Computed values

When the (110) MoNiO₄ surface (space group #63) (14.1 Å slab) is calculated with r²SCAN, the magnetization M is 0.33 Bohr magnetons per atom.

When the (010) MnCa₅P₄ surface (space group #8) (8.1 Å slab) is calculated with HSE12s (remark: not the ground state), the magnetization M is 0.40 Bohr magnetons per atom.

We ran HSE12 on a sheet of CoBr2 (space group P-3m1) (1 layer) and found that its magnetization M is 1.00 Bohr magnetons per atom.

We ran GGA-PBEsol on Fe₅Cr₃Mn₃Si₅ (space group #160) (remark: doubtful) and found that its magnetization M is 0.21 Bohr magnetons per atom.

When Pt₃V₂Se₅Te₅ (space group #8) is calculated with HISS, the magnetization M is 0.17 Bohr magnetons per atom.

We ran r2SCAN+rVV10 on CoSrAsO₆ (space group #149) and found that its magnetization M is 0.22 Bohr magnetons per atom.

We ran HSE on Al₃Fe₄Ta (space group #123) and found that its magnetization M is 0.92 Bohr magnetons per atom.

We ran r²SCAN on the (010) IrCs₄O₄ surface (space group #12) (10.0 Å slab) and found that its magnetization M is 0.33 Bohr magnetons per atom.

When GdP (space group Fm-3m) is calculated with PBEsol+SOC, the magnetization M is 3.47 Bohr magnetons per atom.

When the (110) surface of VWGe4 (space group P4/mmm) (6.9 Å film) is calculated with r²SCAN, the magnetization M is 0.36 Bohr magnetons per atom.

We ran r²SCAN on the (100) NiCoRu surface (space group #12) (15.7 Å slab) and found that its magnetization M is 0.96 Bohr magnetons per atom.

We ran HISS on a (001) film of Ba2CuP2O8 (about 13 Å thick, with S for the outermost O) and found that its magnetization M is 0.08 Bohr magnetons per atom.